DFT results

With LDA, we obtain for zinc blende Al0.75Sc0.25N with Ge on 18.8% of the cation sites and compensating vacancies on 6.25% of the cation sites (stress-free, one quasi-random Al24Sc12Ge9N48 cell) (remark: not checked against measurements) an a of 4.456 Å.
With r²SCAN on r²SCAN+rVV10 geometries, we obtain for a surface O atom (bonded to Si, and to Al of the adsorbate; 0.4 Å below the adsorbate-free surface's top heavy atom) beside the adsorbed product of the step Al-O-H* + Hf(NMe2)4 → Al-O-Hf(NMe2)3* + HNMe2 (earlier: AlMe3 monomer binds at O-H and loses Me as CH4, then H2O replaces the grafted group's Me with OH, releasing CH4 (twice)) on α-cristobalite SiO$_{2}$ (101) with silanol number α$_{OH}$ = 4.9 nm⁻² (single silanols) (surface coverage 0.61 nm⁻²) (remark: the product may have lower forms) a net Bader charge of the oxygen atom in the ground state of -1.62 e and a Bader charge of O with the core hole (hole charge included) of -0.89 e.
Calculations on one Cl2 molecule in carbon-doped oxide (SiCOH) with one CH3 for every three Si (amorphous Si$_{30}$C$_{10}$O$_{55}$H$_{30}$ model) (in the ring of 9 Si and 9 O forming one cell's limiting constriction, whose centre lies 2.11 Å from the nearest atom of the undistorted network, shortest contact 2.58 Å for Cl···O) with rev-vdW-DF2 on r²SCAN+rVV10 geometries (remark: not checked against measurements; the glass is a bond-switching model; a lower path may be missing) yield a permeation activation energy E$_{P}$ (maximum along the most favorable pathway through the glass, measured from the free gas) of 0.94 eV and an activation energy for diffusion, from the most stable site to the top of the easiest path through the glass of 1.45 eV.
With harmonic transition-state theory on optB88-vdW//rev-vdW-DF2, we obtain for AlH(CH$_{3}$)$_{2}$Cl* → Al(CH$_{3}$)$_{2}$Cl* + H* on Al/Rh-terminated RhAl(110) (remark: the same calculation in rev-vdW-DF2 missed its lab check on barriers; a bond is so stretched that an adsorbate may be little more than its pieces) a log10(k$_{f}$/s⁻¹) at 200 °C of 12.8, a log10(k$_{f}$/s⁻¹) at 300 °C of 12.8 and a log10(k$_{f}$/s⁻¹) at 400 °C of 12.8.
With PBEsol, we obtain for the band of the Hf-Cl stretch of Cl bonded to Hf (2 modes per cell) at the reacting site after the step O-H* + HfCl4 → O-HfCl3* + HCl on OH-terminated monoclinic HfO$_{2}$(001) (7.6 bridging OH nm⁻²) (A$_{cell}$ = 1.1 nm²) (remark: such values missed their lab check in r2SCAN+rVV10; the product may have lower forms) a harmonic band position averaged over modes with intensities as weights of 329 cm^-1.
With r²SCAN+rVV10, we obtain for the ligand transfer F* + HCl → Cl* + HF, which hands Cl to a top Sc atom (originally bonded to 5 F) on fivefold-coordinated site on ScF$_{3}$(100) (A = 1.62 nm² per surface cell) a zero-point energy correction to the reaction energy, from separated reactants to separated products of 0.05 eV.
Calculations on an individual Si atom on an uncovered GaN(10$\bar{1}$0) substrate with r²SCAN+rVV10 (remark: this method missed its lab check on barriers; the adatom is metastable, as it's lower once it enters or rearranges the surface) yield an activation energy for adatom hopping along the easiest direction of 0.467 eV.
Calculations on gallium(III) oxide (C2/m) (isostructural with β-Ga2O3, b < c < a setting, β = 104°, [010] compressive loading, remaining stresses relaxed to zero) with r2SCAN (remark: past the first instability in r2SCAN) yield a transverse strain perpendicular to the loading direction and to [100] at 12% compressive strain of 0.7 %, a transverse strain perpendicular to the loading direction and to [100] at 14% compressive strain of 1.1 %, a transverse strain perpendicular to the loading direction and to [100] at 16% compressive strain of 1.2 %, a transverse strain perpendicular to the loading direction and to [100] at 18% compressive strain of 1.5 %, a transverse strain perpendicular to the loading direction and to [100] at 20% compressive strain of 1.8 % and a transverse strain perpendicular to the loading direction and to [100] at 22% compressive strain of 2.1 %.
Calculations on a free-standing α-Al$_{2}$O$_{3}$(01$\bar{1}$2) thin film (corundum, R$\bar{3}$c, 8 cation layers) (indexed in a 4.8 × 4.8 × 13.0 Å basis, double-sided HF adsorption, 1 per side per 24 Å² cell) with r²SCAN+rVV10 (remark: the same calculation in HSE06 missed its lab check; sensitive to the arrangement of H; the k-mesh can miss a band edge) yield an IP (bulk VBM, average of both sides) of 8.70 eV.
Calculations on the Sc–I pair (neutral atoms, isolated) (lowest-energy electronic solution found, vs. two non-interacting atoms) with scalar-relativistic MP2 (remark: not checked against measurements) yield an interaction energy at a separation of 0.7 Å of 630.7 eV, an interaction energy at a separation of 0.8 Å of 401.4 eV, an interaction energy at a separation of 0.9 Å of 268.7 eV, an interaction energy at a separation of 1 Å of 183.9 eV, an interaction energy at a separation of 1.1 Å of 125.8 eV and an interaction energy at a separation of 1.2 Å of 85.24 eV.
Calculations on the gas-phase dissociation dmap → (CH3)2NCH2CHO + CH3 (parent molecule: 1-dimethylamino-2-propoxyl radical) with PBE0-D3(BJ)//ωB97X-D3(BJ) (remark: not checked against measurements) yield a ΔE$_{diss}$(0 K) of 0.64 eV.
Calculations on the reaction Si2H6(g) → SiH3* + SiH3* (dissociative adsorption) at the two atoms of one dimer (bare Si and bare Si) on H-passivated Si(001)-2×1, except at the reaction site, with a single Sn atom in the closest non-bonded top-layer site of the same type (lateral cell area of 2.36 nm²) with HSE06-D3(BJ)//r²SCAN+rVV10 (remark: r2SCAN+rVV10 missed its lab check on barriers) yield an activation energy from the adsorbed state of 0.59 eV, a ΔE‡ measured from the infinitely separated reactants of -0.07 eV, an E$_{a}$,rev of 2.82 eV and an effective energy barrier (largest climb from any state to any later state on the path) of 0.59 eV.